Simulation summary

[rev-vdW-DF2] HCO* on Ir(111) at an acac precoverage of 1.9 nm⁻², 1.61 nm² cell, acac: acetylacetonate: minimum adsorbate–surface C–Ir distance = 1.94 Å, minimum adsorbate–surface O–Ir distance = 2.18 Å, C–H bond length in the adsorbate = 1.11 Å, C–O bond length in the adsorbate = 1.27 Å